DFT results

Calculations on ScTiPd$_4$Al$_2$ (space group P4/mmm, no. 123) with DFT-r2SCAN yield an avg. Bader charge (Sc) of 1.64 e, an avg. Bader charge (Ti) of 1.54 e, an avg. Bader charge (Pd) of -1.47 e and an avg. Bader charge (Al) of 1.35 e.